Calculated properties

formula, space group, functional, computed absorption onset energy minus bandgap [eV], optical absorption edge at 10 μm⁻¹ (direct transitions only) [eV], direct-transition absorption coefficient α(589 nm) [per μm], maximum theoretical PV efficiency for a 0.5-micrometer-thick absorber (direct absorption only) [%]
Ag10Ge4O13, P-1, r2SCAN shifted to the HSE06 gap, 0.45, 2.97, 4.3, 21.3